Computed values

## Fm-3m K2O(110) on P42/mnm MgF2(110), fit 2
r2SCAN+rVV10 with HSE06 band edges results
valence-band offset (film minus the substrate): 3.85 eV
conduction-band offset (film minus the substrate): -2.57 eV